amorphous HfO₂ with 6.7 OH groups/nm², C atom (in C6H19AlN3; bonded to 3 H and N; one of 6 alike) of reacted Al(NMe2)3 (turned into C6H19AlN3 (with H from the slab, on Hf and O)), adsorbed at an areal density of 0.84/nm²; HSE06 ΔSCF on r2SCAN+rVV10 geometries (remark: its lab check passed, but had no case like this; one small patch, and a learned potential made the glass; other products may be lower); core-level C 1s binding energy (from the vacuum level of the adsorbate-free surface, calibrated to one measured line) 291.00 eV
dried a-SiO₂ slab with a free OH coverage of 1.4 nm⁻² and strained Si exposed at the surface, C atom (in C2H8NSi; bonded to 3 H and N; one of 2 alike) of reacted SiH3(NMe2) (split into C2H8NSi (on O) and H (on Si)), adsorbed at an areal density of 0.69/nm²; r2SCAN ΔSCF on r2SCAN+rVV10 geometries (remark: its lab check passed, but had no case like this; one small patch, and a learned potential made the glass; the surface is metastable, as it has a lower form; other products may be lower); core-level C 1s binding energy (from the vacuum level of the adsorbate-free surface, calibrated to one measured line) 291.35 eV